DFT results

r2SCAN+SOC run on CdZn3Hg2S5Se (Cm) finished: volume = 22.9 Å³/atom
DFT-PBEsol run on ZnLaPtAu (R3m) finished: phonon-limited resistivity at 300 K = 15.6 μΩ cm
DFT-PBEsol run on Sc2TiSe4 (Cmmm), same cell size and shape as Sc2HfSe4 finished: calculated band gap = 0.00 eV
DFT-PBEsol run on Sn2Cu (I4/mcm) finished: volume = 20.3 Å³/atom